{"compound": "MgTl2O2", "space_group": "R-3m", "method": "LDA", "formation energy per atom [eV/atom]": -1.6}
{"compound": "Sc4Ga3N7", "space_group": "Immm, orthorhombic", "method": "r2SCAN", "formation energy per atom [eV/atom]": -1.3}
{"compound": "V2ReCuAs2", "space_group": "Imma, orthorhombic", "method": "r2SCAN", "formation energy per atom [eV/atom]": -0.2}
{"compound": "Hg4SSe2Te", "space_group": "Pmm2, orthorhombic", "method": "LDA", "formation energy per atom [eV/atom]": -0.2}
{"compound": "TiCo3Zn2", "space_group": "P4/mmm, tetragonal", "method": "RPA@r2SCAN", "remark": "doubtful: it includes the strain energy of another functional's geometry", "formation energy per atom [eV/atom]": -0.1}
{"compound": "CsNa2SbSeS3", "space_group": "Cm, monoclinic", "method": "r2SCAN+SOC", "formation energy per atom [eV/atom]": -1.0}
{"compound": "half-Heusler NbFeBi", "method": "revTPSS", "formation energy per atom [eV/atom]": 0.1}
{"compound": "Cu3AuAg8", "space_group": "C2/m, monoclinic", "method": "SOGGA", "formation energy per atom [eV/atom]": 0.1}
{"compound": "W5Al", "space_group": "P4/mmm, tetragonal", "method": "HSE06", "remark": "doubtful: it includes the strain energy of another functional's geometry", "formation energy per atom [eV/atom]": 0.1}
{"compound": "AuCu2SiS4", "space_group": "I-42m, tetragonal", "method": "LDA", "formation energy per atom [eV/atom]": -0.4}
{"compound": "BaMg4Ge2Si", "space_group": "P4/mmm", "method": "HSE06", "remark": "doubtful: it includes the strain energy of another functional's geometry", "formation energy per atom [eV/atom]": -0.4}
{"compound": "Sc2IrSn", "space_group": "P4/mmm, tetragonal", "method": "SevenNet-0 (machine-learned potential)", "formation energy per atom [eV/atom]": -0.8}
{"compound": "AgInZrSe3", "space_group": "P21/m", "method": "optB88-vdW", "remark": "doubtful: it includes the strain energy of another functional's geometry", "formation energy per atom [eV/atom]": -0.8}
{"compound": "HfNb2S6", "space_group": "P-31m, trigonal", "method": "HSE06+D3(BJ)", "formation energy per atom [eV/atom]": -1.4}
{"compound": "CaLaAuCu", "space_group": "F-43m, cubic", "method": "r2SCAN", "formation energy per atom [eV/atom]": -0.5}
{"compound": "TaS", "space_group": "P-6m2", "method": "PBEsol", "formation energy per atom [eV/atom]": -0.8}